DFT results

Within r2SCAN+rVV10, the reaction Mg-O + H2O → Mg-OH + H-O of one molecule with one Mg-O bond in MgSiO₃ in the amorphous state (at one 1.97 Å bond picked for a low transition state and for a low product, with the attacked Mg bonded to 4 O, and the leaving O to 1 Si and 2 Mg at angles of 91° and 141° to the bond, at the transition state) (remark: a learned potential made the glass; other bonds change too; the attacked bond doesn't fully break; a higher saddle may lie on the way) is found to have an atoms-in-molecules (AIM) charge on the Mg undergoing attack of 1.69 e, a Bader charge on the leaving O atom of -1.54 e, a Bader charge q of the O from the incoming molecule of -1.42 e and a net atomic charge of the transferred H from Bader analysis of 0.64 e.
GaN (wurtzite), Y content 33.3% of cation sites ((0001) film, +1% biaxial strain, one Ga₃₂Y₁₆N₄₈ SQS, lowest-barrier unconstrained switching path found, 48 f.u.) was studied in r2SCAN meta-GGA (remark: not checked against measurements), where its activation barrier for ferroelectric switching equals 48.9 meV per formula unit.
Within DD-PBE0, N occupying the oxygen site in amorphous 2:1:2 In-Ga-Zn oxide (O site, pre-defect bonds 2.03/2.08 Å to Zn and 2.11/2.25 Å to In, EF = EC, vs. ½N₂ and ½O₂) (remark: a learned potential made the glass; not checked against measurements, and a related check on crystals missed; a single hole may be bound too weakly; one site in one model) is found to have a formation energy at charge 0 of 4.66 eV.
Within ωB97M-V//PBE0-D3(BJ), the gas-phase reaction GeH3(NEtMe) → GeH4 + MeN=CHMe (remark: not checked against measurements) is found to have a reaction enthalpy ΔHr at T = 298 K of 66.0 kJ mol⁻¹, a ΔrG (298 K, 1 bar) of 24 kJ mol⁻¹, a ΔrG (500 K, 1 bar) of -5 kJ mol⁻¹ and a ΔrG (700 K, 1 bar) of -34 kJ mol⁻¹.